When cubic ordered Mg0.25Zn1.75Ge (space group No. 215) is calculated with HSE06, the calculated band gap is 0.00 eV.